DFT results

Within BEEF-vdW on rev-vdW-DF2 geometries, an ordered monolayer of the phosphonic acid C4H11O3P (R-PO(OH)2 → RPO3H* + ½ H2, R = butyl) on bare Pd(111) (4.36 molecules per nm², 2 per cell) (remark: this kind of calculation missed its lab check; r2SCAN+rVV10's magnetism here may be an artefact; such changes were mostly too negative) is found to have a change in work function on coating of -0.99 eV.

An ordered monolayer of the phosphonic acid C11H25O3P (R-PO(OH)2 → RPO3H* + ½ H2, R = undecyl) on bare RuAl(110) (3.99 molecules per nm², 1 per cell) was studied in r2SCAN+rVV10 on rev-vdW-DF2 geometries (remark: this kind of calculation missed its lab check; r2SCAN+rVV10's magnetism here may be an artefact; such changes were mostly too negative), where its change in work function on coating equals -1.08 eV.

Within rev-vdW-DF2, an ordered monolayer of the amine C8H19N (R-NH2 → RNH2*, R = octyl) on bare RuO2(110) (5.1 molecules per nm², 2 per cell) (remark: this kind of calculation missed its lab check; r2SCAN+rVV10's magnetism here may be an artefact; such changes were mostly too negative; without spin, though the layer may be magnetic) is found to have a change in work function on coating of -2.83 eV.

An ordered monolayer of the thiol C4H10S (R-SH → RS* + ½ H2, R = butyl) on unpassivated (001) face of β-Mo2N (3.69 molecules per nm², 2 per cell) was studied in BEEF-vdW on rev-vdW-DF2 geometries (remark: this kind of calculation missed its lab check; r2SCAN+rVV10's magnetism here may be an artefact; such changes were mostly too negative), where its change in work function on coating equals -1.21 eV.

Within r2SCAN+rVV10 on rev-vdW-DF2 geometries, an ordered monolayer of the sulfonic acid C8H18O3S (R-SO3H → RSO3* + H*, R = octyl, H* on a surface anion) on unfunctionalized AlN(10-10) (4.32 molecules per nm², 2 per cell) (remark: this kind of calculation missed its lab check; such changes were mostly too negative) is found to have a change in work function on coating (the step in the vacuum level, with no band bending) of -0.59 eV.

Within rev-vdW-DF2, an ordered monolayer of the phosphonic acid C12H11O3P (R-PO(OH)2 → RPO3H* + ½ H2, R = biphenyl-4-yl) on bare (111)-oriented platinum surface (3.75 molecules per nm², 1 per cell) (remark: this kind of calculation missed its lab check; such changes were mostly too negative) is found to have a change in work function on coating of -2.03 eV.

An ordered monolayer of the carboxylic acid C12H24O2 (R-COOH → RCOO* + ½ H2, R = undecyl) on bare Ag(111) (3.97 molecules per nm², 2 per cell) was studied in rev-vdW-DF2 (remark: this kind of calculation missed its lab check; such changes were mostly too negative), where its change in work function on coating equals -0.09 eV.

Within BEEF-vdW on rev-vdW-DF2 geometries, an ordered monolayer of the thiol C18H38S (R-SH → RS* + ½ H2, R = octadecyl) on bare (110)-oriented niobium surface (5.21 molecules per nm², 2 per cell) (remark: this kind of calculation missed its lab check; such changes were mostly too negative) is found to have a change in work function on coating of -2.14 eV.

Within rev-vdW-DF2, an ordered monolayer of the phosphonic acid C12H27O3P (R-PO(OH)2 → RPO3H* + ½ H2, R = dodecyl) on bare Cu(110) (3.19 molecules per nm², 2 per cell) (remark: this kind of calculation missed its lab check; such changes were mostly too negative; a thicker slab binds a little more weakly) is found to have a change in work function on coating of -1.14 eV.

An ordered monolayer of the carboxylic acid C19H38O2 (R-COOH → RCOO* + ½ H2, R = octadecyl) on bare tetragonal W2N(001), of the β-Mo2N type (5.46 molecules per nm², 1 per cell) was studied in rev-vdW-DF2 (remark: this kind of calculation missed its lab check; such changes were mostly too negative), where its change in work function on coating equals -1.57 eV.

An ordered monolayer of the alkyne C10H18 (R-C≡CH → RCC* + ½ H2, R = octyl) on unfunctionalized NiAl(110) (4.33 molecules per nm², 1 per cell) was studied in r2SCAN+rVV10 on rev-vdW-DF2 geometries (remark: this kind of calculation missed its lab check; such changes were mostly too negative), where its change in work function on coating equals -1.50 eV.

Within rev-vdW-DF2, an ordered monolayer of the phosphonic acid C10H6F17O3P (R-PO(OH)2 → RPO3H* + H*, R = 1H,1H,2H,2H-perfluorodecyl, H* on a surface anion) on unfunctionalized MgO(100) (3.25 molecules per nm², 2 per cell) (remark: this kind of calculation missed its lab check; such changes were mostly too negative) is found to have a change in work function on coating (the step in the vacuum level, with no band bending) of 2.61 eV.

Within rev-vdW-DF2, an ordered monolayer of the phosphonic acid C12H27O3P (R-PO(OH)2 → RPO3* + H2, R = dodecyl) on bare Ir(111) (4.49 molecules per nm², 2 per cell) (remark: this kind of calculation missed its lab check; such changes were mostly too negative) is found to have a change in work function on coating of -1.85 eV.

An ordered monolayer of the thiol C7H8S (R-SH → RS* + H*, R = benzyl, H* on a surface anion) on pristine (10-10) surface of wurtzite ZnO (2.39 molecules per nm², 2 per cell) was studied in r2SCAN+rVV10 on rev-vdW-DF2 geometries (remark: this kind of calculation missed its lab check; such changes were mostly too negative), where its change in work function on coating (the step in the vacuum level, with no band bending) equals -0.99 eV.

Within BEEF-vdW on rev-vdW-DF2 geometries, an ordered monolayer of the phosphonic acid C7H9O3P (R-PO(OH)2 → RPO3H* + ½ H2, R = benzyl) on bare (0001)-oriented cobalt surface (4.76 molecules per nm², 2 per cell) (remark: this kind of calculation missed its lab check; such changes were mostly too negative) is found to have a change in work function on coating of -1.37 eV.

An ordered monolayer of the sulfonic acid C4H10O3S (R-SO3H → RSO3* + H*, R = butyl, H* on a surface anion) on bare tetragonal SrTiO3(001), SrO-ended (2.2 molecules per nm², 2 per cell) was studied in BEEF-vdW on rev-vdW-DF2 geometries (remark: this kind of calculation missed its lab check; such changes were mostly too negative), where its change in work function on coating (the step in the vacuum level, with no band bending) equals 1.23 eV.